[r²SCAN] monoclinic hafnium oxide, W_Hf–Si_Hf pair, charge 0, C1 symmetry, local vibrational mode: the highest of 2, mainly a stretch of O-Si: share of the mode's kinetic energy (on an O 1.65 Å from the defect's Si) = 0.74, share of the mode's kinetic energy (on the defect's Si) = 0.17, share of the mode's kinetic energy (on an O 1.72 Å from the defect's Si) = 0.04
[r2SCAN on HSE06 geometries] ordered Hf0.5Zr0.5O2 (space group Pc, monoclinic), V_O–Mg_Hf pair, polar orthorhombic phase, Hf and Zr in alternate (001) planes, charge -1, spin 1/2, on the O site with 2 Hf and 1 Zr at a mean 2.11 Å, about C1 symmetry, nucleus: Zr with 7 O at 2.04 to 2.28 Å, 3.54 Å from the atom with the most spin (remark: the isotropic part is numerically unsure by about 3 MHz; the isotropic part lacks core polarization; in a test radical the isotropic part was over 25% off the all-electron value): isotropic ⁹¹Zr hyperfine coupling a = -11.9 MHz
[r2SCAN+rVV10] bare Ru(0001) surface, band of the bend of CH bonded to two C and Co (mixed with the C-C stretch of CH bonded to two C and Co; the 4th highest in wavenumber of 6 such; 2 modes per cell) at the reacting site after the step CoCp(CO)2 → Co(C5H5)(CO)* + CO*, 1.0 nm² cell (remark: such values missed their lab check in r2SCAN+rVV10; the product may have lower forms): harmonic wavenumber of the band's lowest mode = 1013 cm-1, harmonic wavenumber of the band's highest mode = 1019 cm-1
[r2SCAN with HSE06 band edges] ordered Ga0.875Al0.125As (space group F-43m, cubic), B_Al, an ordered alloy: only stable charge = 0.00 e
[PBEsol on rescaled r2SCAN geometries] ruthenium dioxide (space group P42/mnm, tetragonal), C_i, most stable site, C taken from diamond (remark: not checked against measurements; run without spin, though r2SCAN would give the crystal moments): solution energy (without zero-point energy) = 3.01 eV
[rev-vdW-DF2 on r2SCAN+rVV10 geometries] one lead atom on free-standing monolayer 1H-MoTe2 with oxygen in place of one tellurium of the upper face (remark: the same calculation in r2SCAN+rVV10 missed its lab check; the saddle is unconfirmed): energy relative to the free atom (at the transition state for passing through) = 1.48 eV, energy relative to an adatom on the pristine sheet (at the transition state for passing through) = 2.62 eV
[harmonic transition-state theory on optB88-vdW//rev-vdW-DF2] Cl loss from SiCl2N(CH3)2* to give SiClN(CH3)2* and Cl* on the Si-terminated (210) facet of HfSi (axis convention b < c < a) (remark: the same calculation in rev-vdW-DF2 missed its lab check on barriers): log10 of the forward rate constant in s⁻¹ (200 °C) = 12.5, log10 of the forward rate constant in s⁻¹ (300 °C) = 12.5, log10 of the forward rate constant in s⁻¹ (400 °C) = 12.5, log10 of the backward rate constant in s⁻¹ (300 °C, per site at unit coverages) = 8.7
[DD-RSH-CAM] InAl7N8 (space group Cm), K on Al's site, an ordered alloy, on the 2a site with 4 N neighbours at a mean 1.91 Å (remark: a lower state may be missing; a further charge may be stable): highest stable charge = 1 e, lowest stable charge = -2 e
[binary-encounter-Bethe (BEB) theory on G0W0 levels//ωB97X-D3(BJ)] gaseous AsMe2(OtBu), name: (tert-butoxy)dimethylarsine (remark: this method missed its lab check): peak total electron-impact ionization cross section = 24.2 Å²
[LAK on r2SCAN geometries] a-In–Ga–Zn–O with cation ratio In:Ga:Zn = 5:1:3, In atom (bonded to 5 O and 1 H; to 6 O without the defect; 1.89 Å from the defect) at an O vacancy with one H 2.5 Å away (charge -1; as H on metal; the missing O was bonded to 2 In, 1 Ga and 1 Zn; the metals nearest to the vacant site are In at 1.8 Å, In at 1.9 Å, In at 2.7 Å, In at 3.3 Å and Ga at 3.6 Å) (remark: such values missed their lab check, which had only other elements; a learned potential made the glass; it may ionize in a larger cell; metals trap two of the electrons, and in HSE06 such forms are almost never as stable as charge +1): quadrupole coupling C_Q of ¹¹⁵In = 184 MHz
[r²SCAN] aluminum nitride, Al_N, net spin 3 μB at charge +1 and 2 μB at charge 0 (remark: the carrier changes its orbital on the way; from an extrapolated curve; such barriers missed their lab check, and real ones can be far lower): classical capture barrier from the configuration-coordinate curves (electron capture at charge +1) = 0.49 eV
[r2SCAN+rVV10] otherwise clean Si(001)-2×1 with rebonded SB steps, reaction CH3* + H* → CH4(g) (recombinative desorption) at the two atoms of the upper terrace's last dimer (Si-CH3 and Si-H), 4.73 nm² cell (remark: not checked against measurements; the steps were kept buckled, though a level form with spins is lower in some methods): reaction energy (to the adsorbed products, before desorption) = 1.69 eV
[rev-vdW-DF2] loss of CH3CH(CH2)CH3 from Al(CH3CH(CH2)CH3)2(EtCp)* to give Al(CH3CH(CH2)CH3)(EtCp)* and CH3CH(CH2)CH3* on the Al termination of NiAl(100) (remark: this method missed its lab check; a bond is so stretched that an adsorbate may be little more than its pieces; an adsorbate's ring lies on the surface, and has nearly left its metal; no saddle was found on the path): energy of the proposed path's top above the adsorbed reactant = 0.07 eV
[DD-r2SCAN] bixbyite yttrium oxide, Bi_Y, on the Y site with 6 O neighbours at a mean 2.28 Å, net spin 0 μB at charge -2 and 1 μB at charge -3, in a metastable form at charge -3 (remark: one charge is never the lowest (negative U); such values missed their lab check): vertical photoionization energy (electron release from charge -3) = 2.07 eV
[PBE0-D3(BJ)/SMD//B3LYP-D4 with no outer waters] the aqueous conversion of [Cd(C2H4NO2)2(H2O)2] (distorted octahedral, singlet, ligand bound by 2 amine N and 2 carboxyl O) to [Cd(C2H4NO2)2(H2O)] (trigonal bipyramidal, singlet, ligand bound by 2 amine N and 2 carboxyl O), balanced by liquid water; ligand, in any protonation state: glycinate (remark: not checked against measurements): standard Gibbs energy change at 25 °C = -0.5 kJ/mol
[HSE06] zircon (ZrSiO4), V_O–La_Zr pair, charge 0, spin 1/2, about Cs symmetry, nucleus: Zr with 7 O at 2.06 to 2.26 Å, 3.17 Å from the atom with the most spin (remark: this charge is never the stable one): quadrupole coupling eQVzz/h of ⁹¹Zr = -46.2 MHz, field-gradient asymmetry η = 0.14, net spin on the atom (in its Voronoi cell) = 0.048 electrons, net s spin on the atom (in its PAW sphere) = 0.001 electrons, net p spin on the atom (in its PAW sphere) = 0.001 electrons, net d spin on the atom (in its PAW sphere) = 0.016 electrons
[r2SCAN+rVV10] clean Ge(001)-2×1, band of the symmetric B-H stretch of BH2 bonded to two Ge (one mode per cell) at the reacting site after the step BH3(g) → BH2* + H* (at the two atoms of one dimer (bare Ge and bare Ge)), 2.6 nm² cell (remark: other bonds also changed, which the equation doesn't show; the product may have lower forms): mean length of the stretching bonds = 1.201 Å, Cartesian force constant between the bond's two atoms (along the bond) = 20.7 eV/Å²
[r2SCAN+rVV10] Ta(NMe2)5 adsorbed on GaN(0001), with NH2 on three in four of the top Ga atoms and NH3 on the rest, coverage 0.95 per nm², intact (remark: the slab has an unscreened polarization field): net Bader charge on the adsorbate = -0.01 e, vacuum level shift on adsorption = -0.31 eV
[rev-vdW-DF2] Ru in place of one Ta atom 3.3 Å below the N-terminated ε-TaN(10-11) surface: height of Ru above the clean surface's top atoms = -3.52 Å, displacement of Ru from the lattice site = 0.26 Å, distance from Ru to the nearest N = 2.04 Å, distance from Ru to the nearest Ta = 2.65 Å, Bader charge of Ru = 0.15 e, largest displacement of a host atom = 0.07 Å
[HSE06 at r2SCAN's lattice] zinc-blende GaP (space group F-43m), S on P's site next to interstitial H, charge 0, C3v symmetry: bond length H-Ga (at the defect, 64-site cell, one k-point) = 1.627 Å, mean distance from S to 3 Ga neighbours (for the defect's S, 64-site cell, one k-point) = 2.366 Å
[RPBE on r2SCAN geometries] ZrC (space group Fm-3m), dissolved Ag, rich limits set by the pure elements or spontaneous vacancies, ignoring other compounds (remark: not checked against measurements): equilibrium activation energy of diffusion as an interstitial, from its most stable site (Zr-rich) = 6.17 eV, equilibrium activation energy of diffusion as an interstitial, from its most stable site (C-rich) = 5.30 eV
[RPBE ΔSCF on r2SCAN+rVV10 geometries] bare NiSi(010), in the setting Pnma, whose b is the shortest axis, surface Ni atom (bonded to 4 Si, and to Cl of the adsorbate; 0.2 Å above the adsorbate-free surface's top heavy atom) beside intact adsorbed InCl3, coverage 0.89 per nm² (remark: its lab check passed, but had no case like this; the thin slab distorts; the surface is metastable, as it has a lower form; partly dissociated, with a bond stretched by over 18%; its calibration, in a metal, may not carry over; at best metastable, as a reacted form is lower): core-level Ni 2p3/2 binding energy (from the Fermi level, calibrated to one measured line) = 852.87 eV
[r²SCAN] InAlP2, P-4m2 phase, with 1.56% of P replaced by Si (3.4 × 10^20 cm^-3), ordered alloy, periodic array of neutral dopants, at the undoped r2SCAN lattice, site symmetry mm2 (remark: not checked against measurements): mean nearest-neighbor distance of Si = 2.510 Å, shortest nearest-neighbor distance of Si = 2.420 Å, longest nearest-neighbor distance of Si = 2.599 Å, displacement of Si from the lattice site = 0.10 Å, magnetic moment per dopant = 0.98 μB, mean nearest-neighbor distance of the replaced atom in the undoped host = 2.463 Å
[ωB97M-V//r2SCAN+rVV10] β-ZrF4(100) with one extra ZrF4 unit, reaction Zr(acnac)* + 3 F* → ZrF3(acnac)(g) (acnac = 4-iminopent-2-en-2-olate) at the added Zr atom (originally bonded to 6 F), 1.54 nm² cell (remark: not checked against measurements): desorption energy of the etch product = 2.66 eV